First-principles data

Formula  Symmetry  Method  L*  CIELAB a*  Yellowness (b*)  C*
In5TaHf6  Cmmm  DFT (r2SCAN)  77  0.00  1  1
Sn3CuPt4La2  P-4m2  DFT (r2SCAN)  76  -3  8  8
Pd3Mg  P63/mmc  DFT (r2SCAN)  81  0.00  2  2
La3Pd12Ga  P4/mmm  DFT (r2SCAN)  76  -2  1  3
GaZnMg3  P1  DFT (r2SCAN)  92  1  -1  1
ScMg14Ag  P4/mmm  DFT (r2SCAN)  93  0.00  0.00  0.00
Sn3Y5Ge  P63/mcm  DFT (r2SCAN)  76  0.00  4  4
Ca3Cu3Ga8  C2/m  DFT (r2SCAN)  84  2  4  4
Ga2Zn5Mg  Immm  DFT (r2SCAN)  88  0.00  0.00  0.00
Ga6Ir4Ba  P-6m2  DFT (r2SCAN)  82  0.00  5  5
InPtRuZr  I-4m2  DFT (r2SCAN)  77  1  -1  1
InZn3Ba2  Fmmm  DFT (r2SCAN)  74  11  15  18
Ni4Ca2AsP3  P-4m2  DFT (r2SCAN)  74  6  17  18
InAgCuLa  F-43m  DFT (r2SCAN)  81  0.00  21  21
AlMg5La6  Cmmm  DFT (r2SCAN)  81  3  1  3
Ga4In  I4/mmm  DFT (r2SCAN)  92  0.00  -1  1
Ga4PdIr3Ca2  P-4m2  DFT (r2SCAN)  83  0.00  4  4
BaIn2Al2  I4/mmm  DFT (r2SCAN)  82  0.00  -4  4
Rb3Ag2HgCl9  P-3m1  r2SCAN+rVV10  18  9  -8  12
OsPa2Si2  Immm  DFT (r2SCAN)  80  1  5  5
Al2MnAsO8  Cmmm  r2SCAN+U  45  -2  -9  10
GaCu2Sc  P63/mmc  DFT (r2SCAN)  73  -7  -1  7
Ir4Sc3Si4  Immm  DFT (r2SCAN)  73  3  0.00  3
SnZn2Hf  P4/mmm  DFT (r2SCAN)  79  -3  0.00  3